Calculated properties

At the r2SCAN with the coupling to phonons level, Sc3O2S2 (No. 187) shows a Sommerfeld constant from r2SCAN with any spin-orbit coupling correction included of 5.23 mJ/(mol K²).
At the r2SCAN level, β-platinum(II) iodide shows a ΔE_f of -0.21 eV/atom. Experimentally, PtI2 (phase not stated) has a formation enthalpy of -17.15 kJ/mol (298 K).
According to r2SCAN, the (101) surface of Cd3Sb2O8 (No. 88) has a surface energy γ of 1.02 J/m2.
According to r2SCAN, TiPdSi (No. 62) has a theoretical density of 6.87 g cm⁻³, an E_hull (compound itself excluded from the hull) of -92 meV per atom, a cohesive energy per atom of 5.35 eV/atom and a DOS at E_F of 0.13 per eV per atom.